a 3-atom Sn cluster on bare Si(100), with buckled dimers (p(2×2)), lowest form found, unreacted with the surface | rev-vdW-DF2 (remark: the same calculation in r2SCAN+rVV10 missed its lab check; the program warned about an electronic state) | per-atom atomisation energy of the adsorbed cluster into gas-phase atoms, leaving the clean slab 3.63 eV